Simulation summary

Q: What does DFT (r2SCAN) give for InAl2NP2 in I-4m2?
A: The hole mass (harmonic mean over directions) is 0.272 m_e.

Q: What does DFT-PBEsol give for CsBeBrCl2 in Cc (remark: doubtful)?
A: The hole mass (harmonic mean over directions) is 2.189 m_e.

Q: What does DFT (r2SCAN) give for BaSr5Se2Te4 in C2/m?
A: The hole mass (harmonic mean over directions) is 0.432 m_e, the highest zone-centre vibration of the computed cell is 148.5 cm⁻¹ and the energy of mixing from Sr3SeTe2 and Ba3SeTe2 in the Immm structure is 6.720 meV/atom.

Task: estimate the TM result for HfSi2Ge3N8 in C2/m.
Answer: hole mass (harmonic mean over directions) 0.479 m_e

Q: What does DFT-PBEsol give for MgCd3S2Se2 in Pm?
A: The hole mass (harmonic mean over directions) is 0.309 m_e, the shear modulus (Hill average) is 16.34 GPa, the Young's modulus (Hill average) is 44.61 GPa, the Poisson's ratio (Hill average) is 0.365, the longitudinal speed of sound in a polycrystal is 4.049 km/s and the transverse speed of sound in a polycrystal is 1.867 km/s.

Q: What does DFT (r2SCAN) give for LiCo2GaS4 in I-42m (remark: doubtful)?
A: The hole mass (harmonic mean over directions) is 2.525 m_e.

Task: estimate the DFT-PBEsol result for Zn4S2SeTe in I-4.
Answer: hole mass (harmonic mean over directions) 0.306 m_e, shear modulus (Hill average) 30.01 GPa, Young's modulus (Hill average) 78.28 GPa, elastic constant C11 91.80 GPa and elastic constant C12 53.67 GPa

Q: What does r2SCAN+SOC give for Al2S2Se in Cc?
A: The hole mass (harmonic mean over directions) is 1.653 m_e.